ZrTi3V8 (space group P3m1), Hf substituting for Ti (next to 1 Ti, 12 V and 3 Zr), 1 in 9 by DFT (r2SCAN) => density of states within about 0.4 eV of the Fermi level 1.687 states/eV per atom
Ga2In5CdAs6Sb2 (space group Cm, no. 8), intermediate defect pair by DFT (PBEsol) (remark: doubtful) => interaction energy of the pair (negative for attraction) 0.014 eV
Pt3Cu2 (space group R-3m), neutral Pt-on-Cu antisite, 35-atom cell by DFT (r2SCAN) => density of states within about 0.4 eV of the Fermi level 0.788 states/eV per atom
Ir7Fe (space group Fm-3m, no. 225) by hybrid DFT (HSE06) => density of states within about 0.4 eV of the Fermi level 0.578 states/eV per atom, largest spin moment on one atom 3.732 μB